DFT results

Task: estimate the r²SCAN result for an antimony substitutional on zirconium in monoclinic ZrO2 (charge +1, atom: O with 1 Sb at 2.03 Å and 3 Zr at 2.26 to 2.45 Å, 2.0 Å from the defect).
Answer: ground-state partial charge on oxygen from Bader analysis -1.31 e and shift in the QTAIM atomic charge of O from its value in the defect-free crystal 0.05 e

Q: What does r2SCAN on r2SCAN+rVV10 geometries give for a surface O atom (bonded to H and In, and to Ga of the adsorbate; donating an H bond to O; 0.1 Å above the adsorbate-free surface's top heavy atom) beside reacted GaCl3 (split into Cl2Ga (on O) and Cl (on Zn)) on OH-terminated amorphous InGaZnO4 (6.9 OH nm⁻²) (at a coverage of 0.86/nm²) (remark: one small patch, and a learned potential made the glass; the surface is metastable, as it has a lower form; other products may be lower)?
A: The Bader effective charge of oxygen in the ground state is -1.31 e and the Bader atomic charge q(O) in the core-hole final state, hole charge counted is -0.83 e.

Q: What does r²SCAN give for a nitrogen substitutional on oxygen in HfZrO4 in Pc, no. 7 (+1 charge state, polar o-phase, Hf and Zr ordered on alternate (001) planes, O site with O–Hf = 2.04–2.13 Å (×2) and O–Zr = 2.17 Å (×1))?
A: The Bader charge on a single O atom at 1.5 Å from the defect centre is -0.93 e, the Bader charge on a single Hf atom at 2.1 Å from the defect centre is 2.62 e, the Bader charge on a single Hf atom at 2.2 Å from the defect centre is 2.59 e, the Bader charge on a single Zr atom at 2.3 Å from the defect centre is 2.65 e, the 3-atom average of the O net atomic charge (Bader) at 2.7 Å from the defect center is -1.32 e and the Bader charge on a single O atom at 2.8 Å from the defect centre is -1.32 e.

Task: estimate the r2SCAN on r2SCAN+rVV10 geometries result for an O atom (in H5HfO3Si; bonded to Si and Hf) of the adsorbed product of the step Hf-O-H* + SiH3(NiPr2) → Hf-O-SiH3* + HNiPr2 (earlier: HfCl4 binds at O-H and loses Cl as HCl, then H2O replaces the grafted group's Cl with OH, releasing HCl (three times)) on SiO2(101) (α-cristobalite, single SiOH: 4.9 nm⁻²) (at a coverage of 0.61/nm²) (remark: the product may have lower forms).
Answer: Bader effective charge of oxygen in the ground state -1.46 e, Bader atomic charge q(O) in the core-hole final state, hole charge counted -0.83 e and screening electrons gained by the adsorbate with the core hole (Bader count, which overstates charge transfer) 0.14

Task: estimate the r²SCAN result for In on Zn's site next to a vacancy of Zn in wurtzite ZnO in P63mc (charge -1, atom: O with 3 Zn at 1.88 to 1.89 Å, 2.1 Å from the defect).
Answer: ground-state partial charge on oxygen from Bader analysis -1.24 e and shift in the QTAIM atomic charge of O from its value in the defect-free crystal 0.03 e

Q: What does r²SCAN give for an arsenic substitutional on oxygen in m-HfO2 (charge +1, on the O site with 3 Hf at 2.04 to 2.14 Å, atom: O with 1 As at 1.98 Å and 3 Hf at 2.09 to 2.21 Å, 2.0 Å from the defect)?
A: The ground-state partial charge on oxygen from Bader analysis is -1.25 e and the shift in the QTAIM atomic charge of O from its value in the defect-free crystal is 0.04 e.

Q: What does r²SCAN give for a defect pair of a fluorine substitutional on oxygen and a vacancy on the oxygen sublattice in alpha-Al2O3 in R-3c, no. 167 (charge +1, atom: O with 4 Al at 1.88 to 1.96 Å, 2.6 Å from the defect)?
A: The ground-state partial charge on oxygen from Bader analysis is -1.68 e and the shift in the QTAIM atomic charge of O from its value in the defect-free crystal is -0.01 e.

Q: What does r²SCAN give for a defect pair of a vacancy on the oxygen sublattice and hydrogen at an interstitial site in α-BeO (q = -1)?
A: The 3-atom average of the O net atomic charge (Bader) at 2.8 Å from the defect center is -1.74 e, the 2-atom average of the O net atomic charge (Bader) at 3.0 Å from the defect center is -1.73 e, the Bader charge on a single Be atom at 3.0 Å from the defect centre is 1.72 e, the 2-atom average of the Be net atomic charge (Bader) at 3.1 Å from the defect center is 1.72 e and the Bader charge on a single O atom at 4.0 Å from the defect centre is -1.72 e.

Q: What does r2SCAN on r2SCAN+rVV10 geometries give for a surface O atom (bonded to 3 Ti, and to Hf of the adsorbate; level with the adsorbate-free surface's top heavy atom) beside the adsorbed product of the step O-H* + Hf(NMe2)4 → O-Hf(NMe2)3* + HNMe2 on TiN(111) with a complete O monolayer at the would-be N positions and 1/3 ML of H bound to O (at a coverage of 1.08/nm²) (remark: an idealized termination; the product may have lower forms)?
A: The Bader effective charge of oxygen in the ground state is -1.36 e and the Bader atomic charge q(O) in the core-hole final state, hole charge counted is -0.85 e.

Q: What does r2SCAN on r2SCAN+rVV10 geometries give for an O atom (bonded to C; O-C 1.15 Å; one of 3 alike) of intact adsorbed W(CO)6 on pristine (001) facet of C54-type TiSi2 (at a coverage of 0.64/nm²) (remark: the thin slab distorts; the surface is metastable, as it has a lower form; at best metastable, as a reacted form is lower; a charge-transfer final state, so the main line may lie higher)?
A: The Bader atomic charge q(O) in the core-hole final state, hole charge counted is -0.73 e and the screening electrons gained by the adsorbate with the core hole (Bader count, which overstates charge transfer) is 0.74.

Task: estimate the r²SCAN result for O migration by the interstitial mechanism in CuAl2 in I4/mcm (at the highest saddle for diffusion in three dimensions, O next to 2 Al and 2 Cu).
Answer: q_Bader(O) -1.63 e and O Bader volume 11.7 Å³

Task: estimate the r2SCAN on r2SCAN+rVV10 geometries result for an O atom (bonded to Mo) of intact adsorbed MoOCl4 on clean Cu(111) (at a coverage of 1.14/nm²) (remark: at best metastable, as a reacted form is lower; a charge-transfer final state, so the main line may lie higher).
Answer: Bader atomic charge q(O) in the core-hole final state, hole charge counted -0.54 e and screening electrons gained by the adsorbate with the core hole (Bader count, which overstates charge transfer) 0.87

Task: estimate the r²SCAN result for an yttrium substitutional on germanium in rutile GeO2 (charge -1, atom: O with 2 Ge at 1.82 Å and 1 Y at 2.13 Å, 2.1 Å from the defect).
Answer: ground-state partial charge on oxygen from Bader analysis -1.34 e and shift in the QTAIM atomic charge of O from its value in the defect-free crystal -0.05 e

Task: estimate the r²SCAN result for a defect pair of a carbon substitutional on nitrogen and oxygen at an interstitial site in β-Si3N4 (charge -1, on the N site with 3 Si at 1.73 to 1.74 Å, atom: O with 1 C at 1.49 Å and 1 Si at 1.87 Å, part of the defect).
Answer: ground-state partial charge on oxygen from Bader analysis -1.21 e

Task: estimate the r2SCAN on r2SCAN+rVV10 geometries result for an O atom (in Cl2HMoO; bonded to Mo) of reacted MoO2Cl2 (split into Cl2HMoO (with H from the slab, on Si) and O (on Si)) on H-terminated Si(100)-(2×1) (one H per dimer atom) (at a coverage of 0.85/nm²) (remark: other products may be lower).
Answer: Bader effective charge of oxygen in the ground state -0.75 e

Task: estimate the r2SCAN on r2SCAN+rVV10 geometries result for a surface O atom (bonded to Ir, and to Hf of the adsorbate; 0.8 Å above the adsorbate-free surface's top heavy atom) beside intact adsorbed HfI4 on (111) surface of iridium with 25% of its fcc hollows occupied by oxygen in a 2×2 superstructure (at a coverage of 0.98/nm²) (remark: partly dissociated, with a bond stretched by over 18%; at best metastable, as a reacted form is lower; a bond of the surface opens).
Answer: Bader effective charge of oxygen in the ground state -0.97 e and Bader atomic charge q(O) in the core-hole final state, hole charge counted -0.66 e